First-principles data

At the HSE06 hybrid DFT level, InAsO4 in I41/amd shows a calculated band gap of 3.84 eV.